DFT-r2SCAN run on La₄Rh₂Au₅ (space group P2/m) finished: electronic density of states N(E_F) with SO coupling = 0.47 per eV per atom
r2SCAN+rVV10 run on UHfSe4 (space group C2/m) finished: electronic density of states N(E_F) with SO coupling = 0.37 per eV per atom
DFT-r2SCAN run on Sc₄Au₃Al (space group R-3m) finished: electronic density of states N(E_F) with SO coupling = 0.54 per eV per atom
DFT-r2SCAN run on TaNbRuPt (space group Pmmm) finished: electronic density of states N(E_F) with SO coupling = 0.77 per eV per atom, SOC-corrected cohesive energy = 6.77 eV per atom
DFT-r2SCAN run on HfNbB₂ (space group Amm2) finished: electronic density of states N(E_F) with SO coupling = 0.33 per eV per atom, SOC-corrected cohesive energy = 7.02 eV per atom
r2SCAN+rVV10 run on BiSb₅ (space group Cc) finished: electronic density of states N(E_F) with SO coupling = 0.03 per eV per atom
DFT-r2SCAN run on Mg₅Au₂Ge (space group Pbam) finished: electronic density of states N(E_F) with SO coupling = 0.28 per eV per atom
DFT-r2SCAN run on Rb₂AcOsO₆ (space group Fm-3m) finished: electronic density of states N(E_F) with SO coupling = 0.43 per eV per atom
DFT-r2SCAN run on Sc₂TlP (space group R-3m) finished: electronic density of states N(E_F) with SO coupling = 0.56 per eV per atom
DFT-r2SCAN run on U₂Mo₃Si₄ (space group P2₁/c) finished: electronic density of states N(E_F) with SO coupling = 0.62 per eV per atom
r2SCAN+rVV10 run on La₆SnSe₃S₂ (space group C2/m) finished: electronic density of states N(E_F) with SO coupling = 0.44 per eV per atom
DFT-r2SCAN run on Sc₅NiTe₂ (space group Pbam) finished: electronic density of states N(E_F) with SO coupling = 0.83 per eV per atom